Calculated properties

Si2CN4 in Aea2, (100) surface, 5.5 Å film by LDA -> electron affinity 3.28 eV
orthorhombic NaO4Cl in Cmcm, (001) surface, 10.7 Å film by PW91 -> electron affinity 1.64 eV
Pt₄Se₅S₃, 2D form by PBEsol (remark: doubtful) -> electron affinity 4.36 eV
corundum-type In2O3 in R-3c, (10-11) surface, 9.2 Å film by PBE0@PBE -> electron affinity 5.45 eV [experimental value: In2O3 (Ia-3): electron affinity = 4.5 eV]
CdI₂, sulfur replacing iodine in a sheet, +1% in-plane biaxial strain, 4.17% S doping by LDA -> electron affinity 6.36 eV
rhombohedral BN, 2D form, 3L by LDA (remark: doubtful) -> electron affinity 1.78 eV [experimental value: BN (cubic, F-43m): electron affinity = -0.3 eV]
tetragonal ZrHfO₄ in I4₁/a, (110) surface, slab thickness = 5.4 Å by PBEsol -> electron affinity 2.44 eV
alpha-cristobalite SiO2 in P41212, (100) surface, 7.6 Å film by HSE06 -> electron affinity 2.02 eV [experimental value: SiO2 (amorphous): electron affinity = 0.9 eV (298 K)]
monoclinic BaSe₂ in C2/c, (010) surface, slab thickness = 7.2 Å by LDA -> electron affinity 3.14 eV
GaAlO3 in R3m, sheet, 1 layer by LDA+SOC (remark: doubtful) -> electron affinity 7.19 eV
GeC, sheet by HSE06 -> electron affinity 2.39 eV
rhombohedral AlInN₂ in R3m, (112̄0) surface, slab thickness = 8.3 Å by LDA -> electron affinity 4.47 eV